Computed values

Compound	Space group	Method	Modulus of rigidity [GPa]	Tensile modulus [GPa]
LiAgCdSnSe₂S₂	C2	r²SCAN	14	39
DyThNi4	Pmmm	r²SCAN	18	51